{"formula": "ULi3O4", "sg": "I4/mmm", "xc": "r2SCAN+U", "remark": "without LO-TO splitting", "highest-frequency Γ mode without LO–TO splitting [cm⁻¹]": 602}